monoclinic Ba2Au6GaBi (C2/m, #12) by DFT (r2SCAN) → reflectance at 450 nm 54 %, reflectance at 550 nm 57 %, reflectance at 633 nm 60 %, reflectance at 650 nm 61 %
Ru2Ir (C2/m), 99Ru Mössbauer spectrum by DFT (r2SCAN) → average isomer shift relative to Ru metal -0.06 mm/s
monoclinic Co7Pt3 (C2/m, #12) by DFT (r2SCAN) → 44 component of the elastic stiffness tensor in Voigt notation 146 GPa, 55 component of the elastic stiffness tensor in Voigt notation 65.3 GPa, 66 component of the elastic stiffness tensor in Voigt notation 147 GPa, 15 component of the elastic stiffness tensor in Voigt notation 29.0 GPa, 25 component of the elastic stiffness tensor in Voigt notation 8.2 GPa, 35 component of the elastic stiffness tensor in Voigt notation -25.7 GPa
Ba2Se3 (C2/m) by r2SCAN+rVV10 → mean atomic volume 33.6 Å³ per atom
monoclinic C10H6Br2Cl2CuF2N2 (P21/c, #14) by r2SCAN+rVV10 → average net Bader charge per Cu atom 1.02 e, average net Bader charge per C atom 0.34 e, average net Bader charge per N atom -1.31 e, average net Bader charge per H atom 0.14 e, average net Bader charge per Br atom -0.01 e, average net Bader charge per Cl atom -0.63 e
CsRb2K(TeO3)2 (P321) by r2SCAN shifted to the HSE06 gap → direct absorption onset at α = 1 μm⁻¹ 4.86 eV, theoretical energy difference ΔE (absorption onset minus band gap) 0.21 eV, direct absorption onset at α = 10 μm⁻¹ 4.93 eV, direct-transition absorption coefficient α(589 nm) 0.00 per μm, theoretical maximum power conversion efficiency of a 0.5 μm thick solar cell from direct absorption 0.0 %
CsAgRuCl6 (C2) by r2SCAN+rVV10 → magnetic moment per atom 0.00 Bohr magnetons per atom
V10Mo (C2/m) by DFT (r2SCAN) → average net Bader charge per V atom 0.11 e, average net Bader charge per Mo atom -1.13 e
monoclinic BaLa5P6 (C2/m, #12) by r2SCAN+rVV10 (remark: metallic, and in good metals electrons carry most of the heat) → B/G 2.06, v_l 4.82 km s⁻¹, shear wave velocity 2.62 km s⁻¹, average sound velocity 2.92 km s⁻¹, θ_Debye 284 K, minimum lattice thermal conductivity 0.60 W m⁻¹ K⁻¹
triclinic C16H10FNOS (P-1, #2) by r2SCAN+rVV10 → mean Bader atomic volume of carbon 10.7 Å^3, mean Bader atomic volume of hydrogen 6.3 Å^3, mean Bader atomic volume of oxygen 16.7 Å^3, mean Bader atomic volume of nitrogen 22.7 Å^3, mean Bader atomic volume of sulfur 23.6 Å^3, mean Bader atomic volume of fluorine 15.9 Å^3
monoclinic Ag3SnBr2F6 (C2/m, #12) by DFT (r2SCAN) → ρλ along the worst axis 107 ×10⁻¹⁶ Ω m², spin polarisation of the current -53 %
tetragonal Ti2Pd3Au (P4mm, #99) by DFT (r2SCAN) → unscreened free-electron (Drude) plasma energy 3.84 eV, smallest principal Drude plasma energy ħω_p 2.88 eV, lowest plasmon excitation energy 10.83 eV, solar absorptance of an opaque sample 48 %, T_vis of a 10 nm film 19 %, width of the hyperbolic region 0.00 eV
monoclinic Ni5B2 (C2/c, #15) by DFT (r2SCAN) (remark: metallic, and in good metals electrons carry most of the heat) → B/G 2.90, v_l 6.64 km s⁻¹, shear wave velocity 3.23 km s⁻¹, average sound velocity 3.63 km s⁻¹, θ_Debye 518 K, minimum lattice thermal conductivity 1.7 W m⁻¹ K⁻¹
orthorhombic Y2CrRuO7 (Imma, #74) by hybrid DFT (HSE06) → theoretical lowest direct bandgap 1.04 eV
monoclinic TcC4H6S4 (C2/m, #12) by r2SCAN+rVV10 → electron occupation of the 4d subshell per technetium atom 5.8, occupied Tc 4d band centre relative to the VBM -2.33 eV, electron occupation of the 2p subshell per carbon atom 3.2, electron occupation of the 1s subshell per hydrogen atom 0.7, occupied H 1s band centre relative to the VBM -6.25 eV, electron occupation of the 3p subshell per sulfur atom 4.2
tetragonal La2Cu4AgAl3 (P-4m2, #115) by DFT (r2SCAN) → plasma energy ħω_p 4.11 eV, rms band velocity at the Fermi level 4.39 ×10⁵ m/s, ρ·λ 13.9 ×10⁻¹⁶ Ω m², lowest Drude plasma frequency 3.33 eV, maximum plasma frequency 4.45 eV, product of resistivity and electron mean free path along the most favourable axis 11.9 ×10⁻¹⁶ Ω m²
tetragonal Y2Rh5InGe2 (P4/mbm, #127) by DFT (r2SCAN) → electronic density of states at the Fermi level N(E_F) 0.24 per eV per atom
orthorhombic CaCr2O4 (Pnma, #62) by r2SCAN+U → magnetic moment per atom 0.00 Bohr magnetons per atom
Ni(IO3)2·2H2O (Pbca) by hybrid DFT (HSE06) → theoretical band gap E_g 3.82 eV
trigonal AlSb2O6 (P321, #150) by DFT (r2SCAN) → d_NN(Al–O) 1.90 Å, d_NN(Sb–O) 1.98 Å
triclinic RbLiCuBr4 (P-1, #2) by r2SCAN+U+rVV10 → electron occupation of the 4p subshell per rubidium atom 6.0, occupied Rb 4p band centre relative to the VBM -9.37 eV, electron occupation of the 3d subshell per copper atom 9.5, occupied Cu 3d band centre relative to the VBM -3.22 eV, electron occupation of the 4p subshell per bromine atom 5.6, occupied Br 4p band centre relative to the VBM -1.40 eV
rhombohedral Ca3CoScO6 (R-3c, #167) by r2SCAN+U → density of states effective mass for electrons 20 mₑ, 300 K effective density of conduction-band states N_C 2.2e+21 cm^-3, CB1–CB2 separation 0.00 eV, hole effective mass 3.0 mₑ, hole density-of-states effective mass 2.8 mₑ, 300 K effective density of valence-band states N_V 1.2e+20 cm^-3
BF3 (P21/c) by r2SCAN+rVV10 → electron occupation of the 2p subshell per boron atom 0.8, occupied B 2p band centre relative to the VBM -3.69 eV, electron occupation of the 2p subshell per fluorine atom 5.5, occupied F 2p band centre relative to the VBM -2.12 eV
Hg2InF8 (C2/m) by r2SCAN+rVV10 shifted to the HSE06 gap → refractive index n (λ → ∞) 2.59, electronic dielectric constant 6.70, n(589 nm) 1.62, double refraction at long wavelengths 1.801, birefringence Δn at 589 nm 0.610, direct absorption onset at α = 1 μm⁻¹ 0.83 eV